Calculated properties

* tin segregated at the Ru(0001)∥N-terminated WC-type TaN(0001) coincidence interface, 1.01 nm² of interface per solute atom, surface cell ratio 16:13, relative rotation 13.9°, residual TaN strain 2.2% / 2.2%: RPBE (remark: not checked against measurements; an idealized interface, with no sites tried inside the TaN) segregation energy at the most stable site, relative to a substitutional site in bulk Ru (negative = favorable segregation) -0.43 eV
* hcp-Ru STGB (112̄1)[11̄00] with V solute, areal solute density 1/0.84 nm⁻²: RPBE (remark: the same calculation in r2SCAN missed its lab check) segregation energy at the most stable site, relative to a substitutional site in bulk Ru (negative = favorable segregation) -0.28 eV